Computed values

H at an interstitial site in amorphous In-Zn oxide (In:Zn = 2:1 at. ratio), sample #8, 168 atoms / HSE06 + transition-state theory with r²SCAN prefactors (remark: a learned potential made the glass; the activation energy is too high, to judge by measurements; corrected for the glass's own relaxation) / activation energy of the defect's diffusivity (charge +1, 100 to 400 °C) 1.26 eV / log10 of the diffusivity's Arrhenius prefactor in cm²/s (charge +1, 100 to 400 °C) -0.8
V_O in a-In-Ga-Zn-O (In:Ga:Zn = 2:1:3), sample #7, 162 atoms / HSE06 (relaxed in HSE06) + transition-state theory with r²SCAN prefactors (remark: a learned potential made the glass; not checked against measurements) / activation energy of the defect's diffusivity (charge +2, 100 to 400 °C) 1.40 eV / log10 of the diffusivity's Arrhenius prefactor in cm²/s (charge +2, 100 to 400 °C) -1.1
H_i defect in amorphous In-Ga-Zn oxide, cation ratio In:Ga:Zn = 2:1:2, sample #2, 161 atoms / HSE06 (relaxed in HSE06) + transition-state theory with r²SCAN prefactors (remark: a learned potential made the glass; the activation energy is too high, to judge by measurements) / activation energy of the defect's diffusivity (charge +1, 100 to 400 °C) 1.52 eV / log10 of the diffusivity's Arrhenius prefactor in cm²/s (charge +1, 100 to 400 °C) -0.7
H_i defect in amorphous In-Ga-Zn oxide, cation ratio In:Ga:Zn = 3:1:1, sample #6, 168 atoms / r²SCAN + transition-state theory (remark: a learned potential made the glass; the activation energy is too high, to judge by measurements) / activation energy of the defect's diffusivity (charge +1, 100 to 400 °C) 1.51 eV / log10 of the diffusivity's Arrhenius prefactor in cm²/s (charge +1, 100 to 400 °C) -1.7
low-density a-InGaZnO4 (5.24 g/cm³) with interstitial H, sample #3, 168 atoms / HSE06 (relaxed in HSE06) + transition-state theory with r²SCAN prefactors (remark: a learned potential made the glass; the activation energy is too high, to judge by measurements) / activation energy of the defect's diffusivity (charge +1, 100 to 400 °C) 1.18 eV / log10 of the diffusivity's Arrhenius prefactor in cm²/s (charge +1, 100 to 400 °C) -2.6
H_i defect in amorphous In-Ga-Zn oxide, cation ratio In:Ga:Zn = 2:3:1, sample #2, 174 atoms / r²SCAN + transition-state theory (remark: a learned potential made the glass; the activation energy is too high, to judge by measurements) / activation energy of the defect's diffusivity (charge +1, 100 to 400 °C) 1.60 eV / log10 of the diffusivity's Arrhenius prefactor in cm²/s (charge +1, 100 to 400 °C) -1.4
V_O in a-In-Ga-Zn-O (In:Ga:Zn = 1:4:1), sample #6, 174 atoms / r²SCAN + transition-state theory (remark: a learned potential made the glass; not checked against measurements) / activation energy of the defect's diffusivity (charge +2, 100 to 400 °C) 1.52 eV / log10 of the diffusivity's Arrhenius prefactor in cm²/s (charge +2, 100 to 400 °C) -2.0
an O vacancy in amorphous In-Ga oxide (In:Ga = 1:5), 180-atom sample no. 4 / DD-PBE0 + transition-state theory with r²SCAN prefactors (remark: a learned potential made the glass; not checked against measurements; corrected for the glass's own relaxation) / activation energy of the defect's diffusivity (charge +2, 100 to 400 °C) 1.28 eV / log10 of the diffusivity's Arrhenius prefactor in cm²/s (charge +2, 100 to 400 °C) -0.8